DFT results

Formula & Space group & Case & Theory & Remark & Result \\
\hline
Si-O bond breaking by H3PO4(aq) plus H3O⁺(aq) in SiO2 modeled as a Si(OSiH3)2(OH)-OSiH3 cluster & - & associative mechanism, 3 additional explicit waters, preformed etchant complex at 1 mol/L & PBE0-D3(BJ)/SMD//B3LYP-D4 & this method missed its lab check & Gibbs energy of the reactant complex relative to the separated reactants (25 °C) 29.6 kJ/mol; Gibbs energy of the first transition state relative to the separated reactants (Si-O forms, 25 °C) 64.3 kJ/mol; Gibbs energy of the first intermediate relative to the separated reactants (adduct, 25 °C) 55.4 kJ/mol; Gibbs energy of the second transition state relative to the separated reactants (H transfer, 25 °C) 77.1 kJ/mol; Gibbs energy of the second intermediate relative to the separated reactants (adduct, 25 °C) 74.6 kJ/mol; Gibbs energy of the third intermediate relative to the separated reactants (adduct, 25 °C) 72.3 kJ/mol \\
3C-carborundum & - & substitutional calcium impurity at the carbon site, charge state +2, off-center Ca, free-carrier scattering neglected, defect concentration 1×10²⁰ cm⁻³, 300 K, RTA & PBEsol (partly with r2SCAN force constants) + T-matrix and Boltzmann transport & the same calculation in r2SCAN missed its lab check on dopants that give free carriers; the defect's scattering is probably a little low; may not be converged in the phonon mesh; from a small supercell, whose images affect the defect strongly & phonon frequency (below which 50% of the heat is carried) 1.8 THz; phonon mean free path (below which 50% of the heat is carried) 3200 nm \\
a single In adatom on bare β-Mo2N(001) & - & unreacted with the surface & r2SCAN+rVV10 & this method missed its lab check; the slab's magnetism may be an artefact & binding energy against the free atom (positive if bound) 3.14 eV \\
rhombohedral bismuth(III) telluride & - & palladium interstitial & r2SCAN+rVV10 with HSE06 band edges & a lower state may be missing; a further charge may be stable; this method missed its lab check & only stable charge 0.00 e \\
a 6-atom Zn cluster on hydroxylated monoclinic HfO2(-111), with 2.3 terminal OH and 2.3 bridging OH per nm² & - & lowest form found, unreacted with the surface & PBEsol & the same calculation in r2SCAN+rVV10 missed its lab check & binding energy per atom against isolated adatoms (positive if bound) 0.31 eV; energy to detach one atom as an isolated adatom 0.35 eV; energy per atom relative to the bulk metal 0.95 eV; binding energy per atom against free atoms (positive if bound) 0.64 eV; energy to split into adsorbed clusters of 4 and 2 atoms 0.71 eV; energy to split into adsorbed clusters of 3 and 3 atoms 1.23 eV \\
β-Si3N4(0001) surface with 6.0 F atoms and 6.0 NH groups per nm² & - & etch step (*N)2SiF2 + HF(g) + HF(g) → (*N)SiF3 + *NH + HF(g) (HF breaking the Si-N back bond, with a second HF as the proton's relay; once the site has reacted with 1 HF; the site also has a dative bond to *NH2), simulation box with 1.50 nm² in-plane area & r2SCAN+rVV10 & one edge is a state of the slab's back & highest occupied level of the slab (before the step, relative to vacuum) -6.47 eV; lowest unoccupied level of the slab (before the step, relative to vacuum) -1.90 eV \\
amorphous In-Ga-Zn oxide (In:Ga:Zn = 1:2:1) & - & Ga atom (neighbours O at 1.82, 1.88 and 1.94 Å; H at 1.60 Å; nearest metal Zn at 3.15 Å; 1.6 Å from the defect) at an O vacancy holding one H (charge +1; as H on metal; the missing O was bonded to 1 In, 1 Ga and 1 Zn; nearest metals Ga at 1.8 Å, Zn at 2.3 Å, In at 2.6 Å, Ga at 3.2 Å and Zn at 3.3 Å) & HSE06 ΔSCF on r2SCAN geometries & not checked against measurements; a learned potential made the glass; without the cell's charged background, about 0.2 eV higher per unit of positive charge & core-level Ga 2p binding-energy shift (relative to its element's mean in the defect-free film) 0.21 eV \\
alpha-aluminium oxide & No. 167 & substitutional hafnium impurity at the aluminum site adjacent to a substitutional yttrium impurity at the aluminum site, charge 0, spin 1/2, about C3 symmetry, nucleus: O with 3 Al at 1.84 to 1.98 Å and 1 Hf at 2.04 Å, 2.04 Å from the atom with the most spin, mean of 3 alike & r2SCAN on HSE06 geometries & the sign means little, as η is near 1 & quadrupole coupling eQVzz/h of ¹⁷O 2.47 MHz \\